Task: estimate the r²SCAN+rVV10 with HSE06 band edges result for monolayer phosphorene stacked on monolayer CdI₂.
Answer: ΔE_c (phosphorene relative to CdI₂) -0.285 eV

Q: What does r²SCAN with HSE06 band edges give for a Pt₇Cu contact on AlGaN₂(000-1) (remark: this method failed its lab check)?
A: The barrier height Φ_Bn is 1.84 eV and the barrier height Φ_Bp is 2.34 eV.

Task: estimate the r²SCAN+rVV10 result for CsGeI₃(11-20)/As₂Se₃(010).
Answer: work of separation W_sep 0.18 J m-2, shortest distance across the interface 3.54 Å and dipole-induced potential shift at the interface -0.02 eV

Task: estimate the r²SCAN with HSE06 band edges result for a Nb₂AlC contact on 4H-SiC(000-1) (remark: this method failed its lab check).
Answer: barrier height Φ_Bn 0.67 eV and barrier height Φ_Bp 2.47 eV

Task: estimate the r²SCAN with HSE06 band edges result for a Lu contact on c-BN(001) (remark: this method failed its lab check).
Answer: barrier height Φ_Bn 3.48 eV and barrier height Φ_Bp 2.30 eV

Task: estimate the DFT-r2SCAN result for TiC(111)/4H-SiC(000-1) contact with interfacial B_Si substitution (3.05×10¹⁴ per cm²) (remark: the reference site may not be converged; a lone dopant may differ; an idealized interface; this method failed its lab check on Si and Ge).
Answer: segregation energy E_seg referenced to 4H-SiC bulk (negative = favors interface) -1.61 eV

Q: What does r²SCAN+rVV10 give for LaB₆(111)/YOF(0001) (remark: this method failed a lab check: work of separation)?
A: The work of separation W_sep is 0.50 J m-2.

Task: estimate the r²SCAN with HSE06 band edges result for a CaSi contact on InAlP₂(001) (remark: this method failed a lab check: a barrier's change between two contacts on one III–V crystal; this method failed a lab check: a barrier's change between two nitrides or other such compounds on Si or Ge).
Answer: barrier height Φ_Bn 0.80 eV and barrier height Φ_Bp 1.43 eV